Simulation summary

[GGA-PBEsol] antifluorite Mg2Ge (Fm-3m, No. 225), on the lattice of Mg2Si: wavenumber of the lowest-lying optical phonon at the Brillouin zone centre (negative if imaginary) = 222.9 cm-1
[LDA] ordered Cd0.5Mg0.5S0.5Se0.5 (P3m1, No. 156): calculated E_gap = 1.16 eV
[GGA-PBE] Zr3Ti2O10 (I4/mmm): formation energy from the elements = -3.10 eV/atom
[GGA-PBEsol] BiSbO4 (Pnna, No. 52), at 5 GPa: calculated minimum direct band gap = 2.908 eV
[GGA-PBEsol] ordered CdS0.5Te0.5 (P3m1, No. 156): calculated density = 5.447 g cm⁻³, average nearest-neighbor distance ⟨dNN⟩ = 2.600 angstrom, lattice constant a = 4.352 angstrom, cell length c = 7.148 angstrom, average distance from the Cd site to its 4 nearest neighbors = 2.676 angstrom
[HSE06@PBE] Mg3ZnS4 (Pm-3m): calculated E_gap = 1.08 eV
[GGA-PBEsol] 3R-InAgO2, -3.6% biaxial strain in the (10-10) plane: wavenumber of the lowest-lying optical phonon at the Brillouin zone centre (negative if imaginary) = 80.36 cm-1
[PBE+U] K3SbFe2O6 (C2/m, No. 12): atomic volume = 14.0 Å^3/atom
[r2SCAN+rVV10] NiCoSi4 (R-3m, No. 166), -2.4% biaxial strain in the (0001) plane: density of states within about 0.4 eV of the Fermi energy = 0.167 states/eV per atom
[HSE06@PBE] NbInC2 (P63mc, No. 186): calculated minimum direct band gap = 2.124 eV
[SevenNet-0 (machine-learned potential)] Cu2AsBr (P3m1, No. 156): atomic volume = 20.6 Å^3/atom
[rev-vdW-DF2] InB7N8 (Cmm2), at 2 GPa: electron band mass = 0.82 m_0
[PET-OMat-S (machine-learned potential)] Al4Au4TiBa (P4mm, No. 99) (remark: without LO-TO splitting): highest optical phonon frequency at Γ = 387 cm-1
[vdW-DF-cx] ordered CoNiSi0.5Ge0.5 (Pm, No. 6): density of states within about 0.4 eV of the Fermi energy = 0.768 states/eV per atom, spin polarization P close to the Fermi level = -15.19 %, max. atomic spin moment ms = 0.391 μB
[r²SCAN] NbSi2C3 (P3m1, No. 156) (remark: doubtful: the average over energy may be far from the value at the Fermi level itself, and can even change the other way): density of states within about 0.4 eV of the Fermi energy = 0.284 states/eV per atom
[HSEsol] TaY2AsO8 (Cm, No. 8), on the lattice of Y2TaPO8: calculated minimum direct band gap = 5.096 eV
[r2SCAN+D3(BJ)] ordered AlTe0.5Se0.5 (P3m1, No. 156): bulk modulus K = 27 GPa
[PBE+D3(BJ)] In3Mg (P4/mmm, No. 123), started as P4/mmm: formation energy from the elements = -0.05 eV/atom
[GGA-PBEsol] NiCo4Hf5 (P4/mmm, No. 123), +3% biaxial strain in the (001) plane, other dimensions held (remark: doubtful): E(ε) − E(0) = 36.17 meV/atom
[GGA-PBE] AlIn2PAs2 (P3m1, No. 156): lattice constant a = 4.210 angstrom, cell length c = 10.33 angstrom, calculated density = 4.581 g cm⁻³, average nearest-neighbor distance ⟨dNN⟩ = 2.535 angstrom
[GFN1-xTB (tight binding)] ordered MoS0.5Se1.5, sheet, +4% uniaxial strain along a shortest lattice vector: E(ε) − E(0) = 10.87 meV/atom, 2D uniaxial stress σ (positive in tension) = 2.585 N/m
[PET-OMat-S (machine-learned potential)] Pt3TeO6 (R3, No. 146) (remark: without LO-TO splitting): highest optical phonon frequency at Γ = 542 cm-1
[PET-OMAD-S (machine-learned potential)] Au5Rb (P6/mmm, No. 191), +5.4% shear strain between [1-100] and [11-20]: E(ε) − E(0) = 5.702 meV/atom, tangential stress = 1.592 GPa
[LDA] CuHfTiP3 (Pmm2): density of states within about 0.2 eV of the Fermi energy = 0.416 states/eV per atom
[r2SCAN+rVV10] AuO2 (Fmmm, No. 69), +1.5% biaxial strain in the (001) plane: distance from O to its farthest first-shell neighbor = 1.966 angstrom, out-of-plane strain ε⊥ for the (001) orientation = -1.493 %
[Tersoff (force field)] ordered Ge0.375Si0.625 (Cmm2, No. 35), +0.8% uniaxial strain along [010]: atomic volume = 21.0 Å^3/atom
[GGA-PBEsol] Ti3CN2 (Immm, No. 71), -1.2% biaxial strain in the (010) plane: atomic volume = 9.3 Å^3/atom
[GGA-PBEsol] GaCu2ScO4 (C2/m, No. 12), on the lattice of ScCu2InO4: wavenumber of the lowest-lying optical phonon at the Brillouin zone centre (negative if imaginary) = 79.18 cm-1
[PET-OMAD-S (machine-learned potential)] VTi2ZrSi4 (Pmm2, No. 25): formation energy from the elements = -0.53 eV/atom
[GGA-PBEsol] Ga3Y (Pm-3m, No. 221): atomic volume = 18.6 Å^3/atom
[GGA-PBEsol] NiSiAs (F-43m, No. 216) (remark: without LO-TO splitting): highest optical phonon frequency at Γ = 233 cm-1
[GGA-PBE] cubic K2SnBr6 (Fm-3m), -1.5% biaxial strain in the (110) plane: calculated E_gap = 1.16 eV